{"compound": "BiSbTe3", "space_group": "P2/m", "system": "1.5 GPa", "method": "r2SCAN+D3(BJ)", "first-shell Te bond distance (max.) [Å]": 3.201, "volumetric strain [%]": -4.270}
{"compound": "Ca2Y2AgAuTe6", "space_group": "Amm2", "method": "r2SCAN meta-GGA", "first-shell Te bond distance (max.) [Å]": 3.303}
{"compound": "Sc4SbTe4", "space_group": "C2/m", "system": "-1% uniaxial strain along [001]", "method": "r2SCAN meta-GGA", "first-shell Te bond distance (max.) [Å]": 2.969, "average transverse strain [%]": 0.254}
{"compound": "CaZr2TeO8", "space_group": "Cmmm", "method": "HSE06 hybrid DFT", "first-shell Te bond distance (max.) [Å]": 1.957}
{"compound": "KTe", "space_group": "Pbam", "system": "-0.8% biaxial strain in the (001) plane", "method": "r2SCAN meta-GGA", "first-shell Te bond distance (max.) [Å]": 2.853, "lattice strain perpendicular to the (001) planes [%]": 0.354}
{"compound": "CdZnTe2", "space_group": "Pmm2", "system": "+2% biaxial strain in the (001) plane", "method": "HSE06 hybrid DFT", "first-shell Te bond distance (max.) [Å]": 2.836, "lattice strain perpendicular to the (001) planes [%]": -2.373}
{"compound": "ordered Cd0.5Hg0.5Se0.25S0.5Te0.25", "space_group": "Pm", "system": "uniaxial [010] strain of -1%", "method": "r2SCAN meta-GGA", "first-shell Te bond distance (max.) [Å]": 2.838, "average transverse strain [%]": 0.360}
{"compound": "Hf6TeSe3", "space_group": "Amm2", "system": "+1.5% biaxial strain in the (001) plane", "method": "r2SCAN+D3(BJ)", "first-shell Te bond distance (max.) [Å]": 3.076, "lattice strain perpendicular to the (001) planes [%]": -1.339}
{"compound": "Cu2HgGeSe2Te2", "space_group": "Fmm2", "system": "-1.6% biaxial strain parallel to (010)", "method": "r2SCAN meta-GGA", "first-shell Te bond distance (max.) [Å]": 2.786, "lattice strain perpendicular to the (010) planes [%]": 1.256}
{"compound": "AuGeTe4", "space_group": "C2/m", "system": "-2.4% biaxial strain parallel to (010)", "method": "DFT (PBEsol)", "first-shell Te bond distance (max.) [Å]": 3.222, "lattice strain perpendicular to the (010) planes [%]": 2.619}
{"compound": "ordered Hg0.75Zn0.25Te", "space_group": "Pm", "system": "uniaxial [100] strain of -1.2%", "method": "r2SCAN meta-GGA", "first-shell Te bond distance (max.) [Å]": 2.866, "average transverse strain [%]": 0.310}
{"compound": "ordered HfS1.25Te0.75", "space_group": "Pm", "system": "uniaxial [100] strain of +0.8%", "method": "r2SCAN+D3(BJ)", "first-shell Te bond distance (max.) [Å]": 2.899, "average transverse strain [%]": -0.141}